Crystal; Symmetry; System; Method; Volume [Å^3/atom]
Ca3Pb; No. 221; -0.8% uniaxial strain along [001]; PBEsol; 31.0